DFT (r2SCAN) run on rutile GeO2 (P42/mnm) with W on 4.17% of the Ge sites (1.5×10²¹ cm⁻³), periodic array of neutral dopants, at the undoped r2SCAN lattice, site symmetry mmm, no spin-orbit coupling (remark: not checked against measurements; another form is close in energy, and other methods may prefer it; dopant states pin the Fermi level, so the carrier count is an estimate) finished: mean energy of the lowest minority-spin W d level in the conduction band (above the valence band edge) = 3.92 eV, bottom of the lowest minority-spin W d level in the conduction band (above the valence band edge) = 3.84 eV, top of the lowest minority-spin W d level in the conduction band (above the valence band edge) = 3.97 eV, filling of the lowest minority-spin W d level in the conduction band = 0.0 %, share on W of the lowest minority-spin W d level in the conduction band = 64 %